Cl-covered Si(100)-p(2×1) with all dimers doubly occupied (one Cl per dimer Si), C atom (bonded to 2 H and 2 C; one of 2 alike) of intact adsorbed BuNH2, coverage 0.85 per nm² by r2SCAN+rVV10 -> shortest bond length C-H 1.09 Å, longest bond length C-H 1.10 Å, shortest bond length C-C 1.52 Å, longest bond length C-C 1.53 Å, height above the adsorbate-free surface's top heavy atom 3.4 Å
CH2CH(CH2)O(ads) → CH2CHCH2(ads) + O(ads) on the Rh(211) surface by r2SCAN+rVV10//rev-vdW-DF2 (remark: not checked against measurements; the slab's lower magnetic state isn't used) -> reaction energy (each species adsorbed separately) -1.42 eV
aluminium nitride, nearest-neighbor Be_Al–Va_Al pair, net spin 0 μB at charge 0 and 1 μB at charge -1 by DD-r2SCAN (remark: the spin is unsure; may be a broken-symmetry spin state) -> mass-weighted displacement ΔQ between the charge states (0/-1) 1.28 amu^½ Å, largest displacement of an atom between the charge states (0/-1) 0.15 Å
rutile TiO2 with 1 Mg for Ti and 1 O vacancy in 8 formula units, lowest arrangement found, (110) film clamped to the lattice of MoO2, space group P1 by r2SCAN+rVV10 (remark: not checked against measurements; for one orientation of the dopants) -> effective coordination number of Ti 5, largest displacement of Ti from its ideal site 0.43 Å, largest displacement of O from its ideal site 0.17 Å
HfO2 (space group P42/nmc), C on O's site by r2SCAN meta-GGA -> Bader charge of the C atom (defect charge +6) 2.35 e, Bader charge of the C atom (defect charge -2) -1.99 e
gas-phase dissociation Zr(OMe)4(OH2) → Zr(OMe)3(OH2) + OCH3 by ωB97M-V//ωB97X-D3(BJ) (remark: not checked against measurements) -> bond dissociation energy at 0 K 4.83 eV
Σ51 (551)[1-10] symmetric tilt grain boundary in diamond-cubic Ge by HSE06 hybrid DFT (remark: not checked against measurements) -> grain boundary energy 0.409 J/m²
HfCuSi2 (space group #129), r2SCAN structure by r2SCAN + Boltzmann transport with a constant mean free path (remark: not checked against measurements) -> transverse orbital magnetoresistance Δρ/ρ (averaged over three axes, with field times mean free path at 100 T nm) 2.1 %, transverse orbital magnetoresistance Δρ/ρ (averaged over three axes, with field times mean free path at 1000 T nm) 52 %, longitudinal orbital magnetoresistance Δρ/ρ (averaged over three axes, with field times mean free path at 100 T nm) 1.2 %, longitudinal orbital magnetoresistance Δρ/ρ (averaged over three axes, with field times mean free path at 1000 T nm) 19 %
α-cristobalite SiO2(101) with 4.9 NH2 per nm², MoCl5 adsorbed, 1.63 nm² cell by r2SCAN+rVV10 (remark: the slab has a lower form; the surface is metastable, as it has a lower form) -> shortest distance from the molecule's Mo to the surface's N 2.26 Å, elongation of the molecule's most stretched Mo-Cl bond on adsorption 4 %, net Bader charge of the adsorbed molecule -0.22 e
freestanding ZrO2 membrane with (111) faces and 5 cation layers, derived from the polar oIII polymorph (Pca2_1), polar axis c, with 1 × (F⁻ added on the positive face and H⁺ added on the negative face) per 46 Å² cell by r2SCAN on r2SCAN+rVV10 geometries (remark: not checked against measurements; sensitive to the arrangement of H) -> vacuum level at the polarization's positive face minus that at its negative face 1.13 eV
threefold-coordinated Si atom bonded to two Si and one O, close to the HfO2/Si(001) interface, 0.5 Å into the Si from interface 1, the upper (001) face of Si against HfO2 by HSE06 hybrid DFT (remark: one site in one model) -> net spin moment (charge state +1) 0.00 μB, length of the Si atom's shortest bond, to O (charge state +1) 1.616 Å, intrinsic atomic orbital (IAO) charge of the Si atom (charge state +1) 0.83 e
N-doped SiGe (F-43m, 8.7×10²⁰ cm⁻³, 3.7% of Si sites substituted), ordered alloy, periodic array of neutral dopants, at the undoped r2SCAN lattice, no spin-orbit coupling by HSE06 on r2SCAN geometries (remark: not checked against measurements) -> dopant scattering potential for electrons (rms matrix element times cell volume, between states 1.07 Å⁻¹ apart and 0.12 eV from the band edge) 25 eV Å³
ferroelectric Pca2_1 Hf0.5Zr0.5O2(001) film sandwiched between W(110) electrodes under short-circuit conditions, 8 cation planes thick, ordered alloy, bcc W strained to fit the film, single domain, polarization counted from cubic fluorite, with Si in place of all the outermost cations at its top interface, polarized toward the top interface, planes counted from the interface that the polarization points away from by r2SCAN+rVV10 (remark: not checked against measurements) -> out-of-plane polar cation-anion offset in cation plane 2 0.26 Å, out-of-plane polar cation-anion offset in cation plane 3 0.28 Å, out-of-plane polar cation-anion offset in cation plane 4 0.28 Å, out-of-plane polar cation-anion offset in cation plane 5 0.28 Å, out-of-plane polar cation-anion offset in cation plane 6 0.29 Å, out-of-plane polar cation-anion offset in cation plane 7 0.31 Å
CHOH* → COH* + H* on Al/Ni-terminated NiAl(110) by rev-vdW-DF2 (remark: this method missed its lab check) -> activation barrier from the adsorbed reactant 0.75 eV
hexagonal molybdenum monophosphide by r2SCAN + spin-orbit coupling (remark: not checked against measurements) -> product ρλ of resistivity and mean free path (constant mean free path, along a) 12.9 ×10⁻¹⁶ Ω m², product ρλ of resistivity and mean free path (constant mean free path, along c) 9.16 ×10⁻¹⁶ Ω m², product ρλ of resistivity and mean free path (constant mean free path, averaged over directions) 11.4 ×10⁻¹⁶ Ω m²
pristine (010) facet of β-phase Ga2O3, Mo atom (in ClMoO2; bonded to 2 O and Cl, and to 2 O of the surface) of the adsorbed product of the step MoO2Cl2 → MoO2Cl* + Cl*, coverage 0.73 per nm² by HSE06 ΔSCF on r2SCAN+rVV10 geometries (remark: its lab check passed, but had no case like this; the surface is metastable, as it has a lower form; its calibration, in a metal, may not carry over; the product may have lower forms; less sure, as electrons probably drifted into a level that the hole pulls down; functionals disagree widely; less sure for a transition metal in a compound) -> core-level Mo 3d5/2 binding energy (from the vacuum level of the adsorbate-free surface, calibrated to one measured line) 239.36 eV
alpha-aluminium oxide (space group #167), Ta_i, charge +3, atom: O with 2 Al at 1.80 to 1.82 Å and 1 Ta at 1.90 Å, 1.9 Å from the defect by HSE06 ΔSCF on r2SCAN geometries (remark: such values missed their lab check) -> core-level O 1s binding-energy shift (relative to the perfect crystal) 0.92 eV
4H-carborundum, Hg_Si, on the hexagonal site of Si, net spin 3 μB at charge +1 and 2 μB at charge 0 by r2SCAN meta-GGA -> mass-weighted displacement ΔQ between the charge states (+1/0) 0.98 amu^½ Å, largest displacement of an atom between the charge states (+1/0) 0.06 Å
the gas-phase dissociative ionization e⁻ + GaH(AsH3) → GaH⁺ + AsH3 + 2 e⁻ by r2SCAN-D4//ωB97X-D3(BJ) (remark: not checked against measurements) -> thermochemical threshold energy at 0 K 8.59 eV
uncharged aqueous species [Zn(C5H7O2)(OH)(H2O)3], octahedral, singlet, ligand bound by 2 carbonyl O; ligand, in any protonation state: acetylacetonate by ωB97M-V/SMD//B3LYP-D4 with no outer waters -> lowest Wiberg bond order from Zn to the ligand's carbonyl O 0.12, highest Wiberg bond order from Zn to the ligand's carbonyl O 0.14, Wiberg bond order from Zn to hydroxide 0.22, Wiberg bond order from Zn to water 0.07
initially bare Si0.5Ge0.5(100), with buckled dimers (p(2×2)), after adsorbing 3.3 HF per nm², reaction HF(g) → HF(surface, split or whole), 1.23 nm² cell by RPA@PBEsol//r2SCAN+rVV10 (remark: r2SCAN+rVV10 missed its lab check on metals; one random arrangement of the alloy) -> mean reaction energy (from zero up to this coverage) -2.53 eV
gas-phase dissociation AlBr3(SMe2)⁻ (in loosely held pieces) → AlBr3⁻ + Me2S by ωB97M-V//ωB97X-D3(BJ) (remark: not checked against measurements) -> dissociation energy at 0 K 0.99 eV
porous organosilicate glass (SiCOH) with two methyl groups to three Si (modelled as Si27C18O45H54), one NH3 molecule, at one cell's bottleneck, centred 2.45 Å from the nearest atom of the undisturbed glass, closest contact H to H 2.29 Å, at the transition state by r2SCAN+rVV10 (remark: the glass is a bond-switching model; the top is approximate, as no saddle converged) -> harmonic wavenumber of the guest with the glass held still (7th highest mode) 230 cm-1, harmonic wavenumber of the guest with the glass held still (8th highest mode) 200 cm-1, harmonic wavenumber of the guest with the glass held still (9th highest mode) 180 cm-1, harmonic wavenumber of the guest with the glass held still (10th highest mode) 110 cm-1, harmonic wavenumber of the guest with the glass held still (11th highest mode) 60 cm-1
a regular Ga-O bond near the interface of amorphous Al2O3 on amorphous InGa3Zn2O8, 0.9 Å into the amorphous InGa3Zn2O8 from interface 2, total charge 0, reaction: Ga-O + H2O → Ga-OH + H-O by r2SCAN + transition-state theory with a kT/h prefactor (remark: one path at one site in one model; not checked against measurements) -> log10 of the zero-point-corrected reverse rate per second (at 125 °C) 3.3, log10 of the zero-point-corrected reverse rate per second (at 400 °C) 7.5
initially bare wurtzite ZnO(10-10) after O → 2 F substitution of 6.0 O per nm², removal of one surface atom as ZnF2(g), 1.34 nm² cell by HSE06//r2SCAN+rVV10 (remark: not checked against measurements; an upper bound) -> removal energy (at the easiest site found, with any ligands taken from the surface) 3.68 eV
amorphous In2O3 containing an H_i defect, mean over sites by HSE06 hybrid DFT (remark: a learned potential made the glass; not checked against measurements) -> lowest single-hop barrier (charge +1, the proton moves to another O) 0.59 eV
a-SiBCN containing 8 at.% H (Si28B24N54C8H10 cell), reaction B-C + H2 → B-H + H-C of one molecule with one B-C bond, at one 1.61 Å bond picked as typical, with the attacked B bonded to 2 N and 1 C, and the leaving C to 1 B and 3 Si at angles of 102°, 110° and 132° to the bond by r2SCAN+rVV10 (remark: this method missed its lab check on reaction energies; the glass is a bond-switching model; this glass's gap and easiest reactions may be those of defects) -> reaction energy (from the free gas and the empty glass, negative if favourable) 0.22 eV
uncovered (111) face of CoSi2 with a terminal silicon–cobalt–silicon trilayer, surface Co atom (bonded to H and 7 Si; 0.5 Å below the adsorbate-free surface's top heavy atom) beside reacted HI (split into I (on Co and Si) and H (on Co)), coverage 0.91 per nm² by r2SCAN+rVV10 (remark: other products may be lower) -> bond length Co-H 1.57 Å, shortest bond length Co-Si 2.24 Å, longest bond length Co-Si 2.37 Å
SiFCH3 adsorbed on Ti5Si3(0001) exposing both Si and Ti atoms by optB88-vdW//rev-vdW-DF2 (remark: the same calculation in rev-vdW-DF2 missed its lab check; the program warned about an electronic state) -> formation energy (against CH4(g), SiH4(g), HF(g) and H2(g)) -2.33 eV
monoclinic (P21/c) HfO2 with Y on 6.25% of the cation sites and compensating vacancies on 1.56% of the O sites, clamped to the polar phase's (111) plane at +2% biaxial strain, in its own lowest orientation, one quasi-random Hf30Y2O63 cell by r2SCAN+rVV10 -> volume per cation site 33.52 Å³, mean in-plane stress (positive if tensile) -2.5 GPa
SiH2F2(ads) → SiHF2(ads) + H(ads) on the Ir(111) surface by optB88-vdW//rev-vdW-DF2 (remark: the same calculation in rev-vdW-DF2 missed its lab check; it probably has a faster way to split; no saddle, as the path falls straight to the products; a reactant or product has no intact minimum) -> energy of the proposed path's top relative to the gas-phase reactant -1.23 eV
dissociative ionisation of gas-phase Co2(CO)8 by electron impact, giving Co(CO)4⁺, neutral Co(CO)4 and 2 outgoing electrons by ωB97M-V//ωB97X-D3(BJ) (remark: not checked against measurements; far from the other functionals; the double hybrid and the other functionals disagree; a ground state's spin is unsure) -> thermochemical threshold energy at 0 K 7.60 eV